{"compound": "NiSiSe", "space_group": "Pca21", "method": "DFT-PBEsol", "Hill shear modulus [GPa]": 78.02, "E_Hill [GPa]": 195.5, "ν_VRH": 0.253, "vL (polycrystal) [km s⁻¹]": 6.198, "speed of sound (shear waves, polycrystal) [km s⁻¹]": 3.565, "elastic Debye temperature θD [K]": 478.5}
{"compound": "Ca-Ag-Zn compound Ca3Ag2Zn7", "space_group": "R-3m", "method": "SevenNet-0 (machine-learned potential)", "Hill shear modulus [GPa]": 12.68, "E_Hill [GPa]": 35.10, "elastic stiffness coefficient c11 [GPa]": 67.34, "elastic stiffness coefficient c12 [GPa]": 40.87, "elastic stiffness coefficient c13 [GPa]": 41.04, "elastic stiffness coefficient c33 [GPa]": 73.66}
{"compound": "Ca3PBr2Cl", "space_group": "P4/mmm", "method": "vdW-DF2", "Hill shear modulus [GPa]": 24.89, "E_Hill [GPa]": 61.34, "maximum zone-centre vibrational frequency of the computational cell [cm⁻¹]": 229.8, "ΔH_mix relative to Ca3PBr3 (Pm-3m) and Ca3PCl3 (Pm-3m) [meV atom⁻¹]": 4.654, "ν_VRH": 0.232, "vL (polycrystal) [km s⁻¹]": 5.064}
{"compound": "CaAsP", "space_group": "Pm", "method": "MACE-MPA-0 (machine-learned potential)", "Hill shear modulus [GPa]": 24.68, "E_Hill [GPa]": 63.21, "ΔH_mix relative to CaAs2 (P21/m) and CaP2 (P21/m) [meV atom⁻¹]": 35.5, "ν_VRH": 0.281, "vL (polycrystal) [km s⁻¹]": 4.667, "speed of sound (shear waves, polycrystal) [km s⁻¹]": 2.576}
{"compound": "ReSeTe", "space_group": "P-1", "method": "MACE-MPA-0+D3(BJ) (machine-learned potential)", "Hill shear modulus [GPa]": 36.40, "E_Hill [GPa]": 93.66, "ν_VRH": 0.286}
{"compound": "ordered Hg0.2Zn0.8Se0.2S0.6Te0.2", "space_group": "Pm", "method": "Stillinger-Weber (force field)", "Hill shear modulus [GPa]": 25.83, "E_Hill [GPa]": 70.45, "maximum zone-centre vibrational frequency of the computational cell [cm⁻¹]": 440.1, "ΔH_mix relative to HgZn4Se4Te (R3m) and HgZn4S4Te (R3m) [meV atom⁻¹]": 8.339, "ν_VRH": 0.364, "vL (polycrystal) [km s⁻¹]": 4.680}
{"compound": "Zr12O3N", "space_group": "P312", "method": "MACE-MPA-0 (machine-learned potential)", "Hill shear modulus [GPa]": 56.24, "E_Hill [GPa]": 148.0, "maximum zone-centre vibrational frequency of the computational cell [cm⁻¹]": 436.8, "ΔH_mix relative to Zr3O (P-31c) and Zr3N (P-31c) [meV atom⁻¹]": 1.725, "ν_VRH": 0.316, "vL (polycrystal) [km s⁻¹]": 5.630}
{"compound": "Cd2MgS2Se", "space_group": "Cm", "method": "DFT-PBEsol", "Hill shear modulus [GPa]": 16.76, "E_Hill [GPa]": 45.79, "ν_VRH": 0.366, "vL (polycrystal) [km s⁻¹]": 4.285, "speed of sound (shear waves, polycrystal) [km s⁻¹]": 1.970, "elastic Debye temperature θD [K]": 225.6}
{"compound": "ordered InAl0.5Ga0.5Se3", "space_group": "P1", "method": "PET-OMat-S (machine-learned potential)", "Hill shear modulus [GPa]": 14.15, "E_Hill [GPa]": 35.03, "maximum zone-centre vibrational frequency of the computational cell [cm⁻¹]": 375.4, "ΔH_mix relative to InGaSe3 (Cc) and InAlSe3 (Cc) [meV atom⁻¹]": 0.166, "ν_VRH": 0.238, "vL (polycrystal) [km s⁻¹]": 2.973}
{"compound": "ordered Ta1.5Nb2.5C3Si", "space_group": "P3m1", "method": "PET-OMAD-S (machine-learned potential)", "Hill shear modulus [GPa]": 124.9, "E_Hill [GPa]": 317.9, "elastic stiffness coefficient c11 [GPa]": 363.5, "elastic stiffness coefficient c12 [GPa]": 142.7, "elastic stiffness coefficient c13 [GPa]": 186.2, "elastic stiffness coefficient c33 [GPa]": 343.5}
{"compound": "Zn6TeS5", "space_group": "P31m", "method": "Stillinger-Weber (force field)", "Hill shear modulus [GPa]": 28.75, "E_Hill [GPa]": 76.64, "maximum zone-centre vibrational frequency of the computational cell [cm⁻¹]": 458.6, "ΔH_mix relative to ZnTe (P63mc) and ZnS (P63mc) [meV atom⁻¹]": 26.83, "ν_VRH": 0.333, "vL (polycrystal) [km s⁻¹]": 5.103}
{"compound": "Ba3Sb2P", "space_group": "P-62m", "method": "DFT-PBEsol", "Hill shear modulus [GPa]": 15.86, "E_Hill [GPa]": 41.15, "elastic stiffness coefficient c11 [GPa]": 51.28, "elastic stiffness coefficient c12 [GPa]": 27.36}
{"compound": "zirconium nickel germanide (ZrNiGe)", "space_group": "P63mc", "method": "PET-OMat-S (machine-learned potential)", "Hill shear modulus [GPa]": 81.60, "E_Hill [GPa]": 204.9, "elastic stiffness coefficient c11 [GPa]": 253.2, "elastic stiffness coefficient c12 [GPa]": 103.0, "elastic stiffness coefficient c13 [GPa]": 87.78, "elastic stiffness coefficient c33 [GPa]": 203.4}
{"compound": "Hg3Zn2Se2Te3", "space_group": "Cm", "method": "PET-OMAD-S (machine-learned potential)", "Hill shear modulus [GPa]": 16.49, "E_Hill [GPa]": 44.24, "ν_VRH": 0.341, "vL (polycrystal) [km s⁻¹]": 3.075, "speed of sound (shear waves, polycrystal) [km s⁻¹]": 1.509, "elastic Debye temperature θD [K]": 163.8}
{"compound": "zirconium manganese boride (ZrMn2B2)", "space_group": "I4/mmm", "method": "SevenNet-0 (machine-learned potential)", "Hill shear modulus [GPa]": 81.25, "E_Hill [GPa]": 221.8, "elastic stiffness coefficient c11 [GPa]": 331.3, "elastic stiffness coefficient c12 [GPa]": 278.4, "elastic stiffness coefficient c13 [GPa]": 199.5, "elastic stiffness coefficient c33 [GPa]": 450.2}
{"compound": "Zr-Nb-Pd compound Zr2Nb2Pd", "space_group": "I4/mmm", "method": "MACE-MPA-0 (machine-learned potential)", "Hill shear modulus [GPa]": 40.53, "E_Hill [GPa]": 110.3, "elastic stiffness coefficient c11 [GPa]": 207.8, "elastic stiffness coefficient c12 [GPa]": 98.64, "elastic stiffness coefficient c13 [GPa]": 93.94, "elastic stiffness coefficient c33 [GPa]": 196.5}
{"compound": "Hf2Zr2Ni3As8", "space_group": "P-4m2", "method": "MACE-MPA-0 (machine-learned potential)", "Hill shear modulus [GPa]": 59.04, "E_Hill [GPa]": 154.4, "elastic stiffness coefficient c11 [GPa]": 212.8, "elastic stiffness coefficient c12 [GPa]": 98.79, "elastic stiffness coefficient c13 [GPa]": 105.2, "elastic stiffness coefficient c33 [GPa]": 165.2}
{"compound": "La8As5S3", "space_group": "R-3m", "method": "MACE-MPA-0 (machine-learned potential)", "Hill shear modulus [GPa]": 40.74, "E_Hill [GPa]": 102.3, "elastic stiffness coefficient c11 [GPa]": 121.3, "elastic stiffness coefficient c12 [GPa]": 39.00, "elastic stiffness coefficient c13 [GPa]": 49.77, "elastic stiffness coefficient c33 [GPa]": 107.1}
{"compound": "MnFe3PtNi3", "space_group": "Imm2", "method": "MACE-MPA-0 (machine-learned potential)", "Hill shear modulus [GPa]": 83.90, "E_Hill [GPa]": 216.3, "ν_VRH": 0.289, "vL (polycrystal) [km s⁻¹]": 5.299, "speed of sound (shear waves, polycrystal) [km s⁻¹]": 2.887, "elastic Debye temperature θD [K]": 416.0}
{"compound": "scandium nickel silicide (ScNi6Si6)", "space_group": "P6/mmm", "method": "SevenNet-0 (machine-learned potential)", "Hill shear modulus [GPa]": 59.09, "E_Hill [GPa]": 158.3, "elastic stiffness coefficient c11 [GPa]": 206.6, "elastic stiffness coefficient c12 [GPa]": 113.4, "elastic stiffness coefficient c13 [GPa]": 123.6, "elastic stiffness coefficient c33 [GPa]": 418.6}
{"compound": "LaNiAu2", "space_group": "Cmcm", "method": "PET-OMat-S (machine-learned potential)", "Hill shear modulus [GPa]": 30.89, "E_Hill [GPa]": 83.99, "ν_VRH": 0.360, "vL (polycrystal) [km s⁻¹]": 3.388, "speed of sound (shear waves, polycrystal) [km s⁻¹]": 1.587, "elastic Debye temperature θD [K]": 195.9}
{"compound": "La-Ni-Zn compound La2Ni2Zn", "space_group": "C2/m", "method": "MACE-MPA-0 (machine-learned potential)", "Hill shear modulus [GPa]": 16.69, "E_Hill [GPa]": 46.09, "ν_VRH": 0.381, "vL (polycrystal) [km s⁻¹]": 3.420, "speed of sound (shear waves, polycrystal) [km s⁻¹]": 1.502, "elastic Debye temperature θD [K]": 183.9}
{"compound": "Na3Ba3SbBi2", "space_group": "P-62m", "method": "DFT (r2SCAN)", "Hill shear modulus [GPa]": 18.54, "E_Hill [GPa]": 45.07, "elastic stiffness coefficient c11 [GPa]": 44.91, "elastic stiffness coefficient c12 [GPa]": 13.72, "elastic stiffness coefficient c13 [GPa]": 16.50, "elastic stiffness coefficient c33 [GPa]": 56.19}
{"compound": "Co5Pd3", "space_group": "I4/mmm", "method": "EAM (force field)", "Hill shear modulus [GPa]": 61.55, "E_Hill [GPa]": 166.1, "elastic stiffness coefficient c11 [GPa]": 285.4, "elastic stiffness coefficient c12 [GPa]": 104.9, "elastic stiffness coefficient c13 [GPa]": 161.8, "elastic stiffness coefficient c33 [GPa]": 220.6}